{"formula": "tetragonal La₂CdZnAs₂O₂", "sg": "P-4m2", "case": "neutral F interstitial, cell size N_atoms = 32", "xc": "r²SCAN", "remark": "doubtful: the cell, or its vacuum, may be too small for this result", "maximum displacement of a host atom from its unrelaxed position [angstrom]": 0.606}